{"formula": "LiGaMn2O6", "sg": "R3", "case": "neutral oxygen monovacancy (site 1 of 2), supercell of 40 atoms", "xc": "r2SCAN+rVV10", "total spin magnetic moment of the cell [μB]": 26, "largest single-site spin moment (m_max) [μB]": 3.190}
{"formula": "Ti5Co6Cu", "sg": "Immm", "xc": "PBEsol", "bulk modulus [GPa]": 200}
{"formula": "Au5Cu (1 1 0)", "sg": "P4/mmm", "case": "8.1 Å slab", "xc": "HISS", "work function Φ [eV]": 4.83}
{"formula": "Zr3TiWSi3", "sg": "P-6c2", "case": "hafnium substitutional on titanium, 1 of 4 replaced", "xc": "r2SCAN+SOC", "near-Fermi-level density of states (DOS, window half-width ≈ 0.4 eV) [states/eV per atom]": 0.548}
{"formula": "YScAlIn3Te6", "sg": "C2", "xc": "r2SCAN", "formation energy [eV atom⁻¹]": -0.81}
{"formula": "Ca3IrNi6B2", "sg": "C2/m", "case": "gallium substitutional on boron, 1 of 6 replaced", "xc": "r2SCAN", "near-Fermi-level density of states (DOS, window half-width ≈ 0.4 eV) [states/eV per atom]": 0.546}
{"formula": "Au3In4", "sg": "C2/m", "case": "neutral indium monovacancy (6-fold site), Au-rich limit, 28-atom supercell", "xc": "r2SCAN+D3(BJ)", "remark": "doubtful: it includes the strain energy of another functional's geometry", "E_f [eV]": 1.32}
{"formula": "Sc3SeS2 (1 0 0)", "sg": "Immm", "case": "3.7 Å slab", "xc": "r2SCAN", "surface formation energy [J/m^2]": 0.99}
{"formula": "Co2HfSi2", "sg": "I4/mmm", "case": "iridium substitutional on hafnium, with 11.1% iridium", "xc": "MVS", "near-Fermi-level density of states (DOS, window half-width ≈ 0.4 eV) [states/eV per atom]": 0.571}
{"formula": "PbAl2ZrO6", "sg": "R3", "case": "neutral zirconium antisite on the aluminum site (site 1 of 2), relative to the pure elements, supercell of 70 atoms", "xc": "HSE06", "remark": "doubtful: it includes the strain energy of another functional's geometry", "E_f [eV]": 0.79}
{"formula": "CdGa4Bi4S (0 1 0)", "sg": "R3m", "case": "4.4 Å slab", "xc": "PBEsol", "calculated band gap E_g [eV]": 0.86}
{"formula": "BaSr2TaN3", "sg": "Amm2", "xc": "HSE06", "average volume per atom [Å³ per atom]": 21.2}